Calculated properties

[r²SCAN] YPS in Pnma, No. 62: density ρ = 4.20 g cm⁻³, E_compound − E_competing phases = -41 meV per atom, cohesive energy per atom = 5.29 eV/atom
[r²SCAN] GaRaBO4 in I-4, No. 82: density ρ = 5.98 g cm⁻³, cohesive energy per atom = 5.68 eV/atom
[r²SCAN] Zr2Co in I4/mcm: density ρ = 7.25 g cm⁻³, electronic DOS g(EF) = 0.88 per eV per atom
[r²SCAN] NaSc4P4 in P4/nmm: density ρ = 2.84 g cm⁻³, cohesive energy per atom = 4.89 eV/atom, electronic DOS g(EF) = 0.134 per eV per atom
[r²SCAN] Pd2InAl in Fm-3m: density ρ = 9.26 g cm⁻³, E_compound − E_competing phases = 85 meV per atom, cohesive energy per atom = 4.21 eV/atom, electronic DOS g(EF) = 0.30 per eV per atom
[r²SCAN] CaNH in R3m: density ρ = 2.71 g cm⁻³, E_compound − E_competing phases = 35 meV per atom, cohesive energy per atom = 3.96 eV/atom
[r²SCAN] Nb2Hg2O7 in Ima2, No. 46: density ρ = 8.02 g cm⁻³, E_compound − E_competing phases = -13 meV per atom, cohesive energy per atom = 5.07 eV/atom
[r²SCAN+rVV10] NaWO3 in Pm-3m: density ρ = 7.31 g cm⁻³, E_compound − E_competing phases = 6 meV per atom, cohesive energy per atom = 5.94 eV/atom, electronic DOS g(EF) = 0.19 per eV per atom
[r²SCAN] ZrScCN in P4/mmm, No. 123: density ρ = 5.48 g cm⁻³, E_compound − E_competing phases = 54 meV per atom, cohesive energy per atom = 7.07 eV/atom, electronic DOS g(EF) = 0.06 per eV per atom
[rev-vdW-DF2] SbI in C2/m: density ρ = 5.41 g cm⁻³, E_compound − E_competing phases = 30 meV per atom
[r²SCAN+rVV10] Fr2SiCl6 in Fm-3m, No. 225: density ρ = 4.21 g cm⁻³, E_compound − E_competing phases = -12 meV per atom
[r²SCAN] GdLiS2 in R-3m, No. 166: density ρ = 4.53 g cm⁻³, E_compound − E_competing phases = -32 meV per atom, cohesive energy per atom = 4.95 eV/atom
[r²SCAN+rVV10] WSCl4 in P-1: density ρ = 3.87 g cm⁻³, E_compound − E_competing phases = 3 meV per atom, cohesive energy per atom = 3.81 eV/atom; vs expt.: density = 3.76 g/cm³ (single crystal, X-ray density, X-ray diffraction)
[r²SCAN+rVV10] La2BrF7 in Cm, No. 8: density ρ = 5.31 g cm⁻³, cohesive energy per atom = 5.26 eV/atom
[r²SCAN] CsCd4P3 in P4/mmm: density ρ = 5.32 g cm⁻³, E_compound − E_competing phases = -1 meV per atom, cohesive energy per atom = 2.19 eV/atom
[r²SCAN+rVV10] RbTa(PO4)2 in C2/m: density ρ = 4.13 g cm⁻³, E_compound − E_competing phases = -14 meV per atom, cohesive energy per atom = 5.96 eV/atom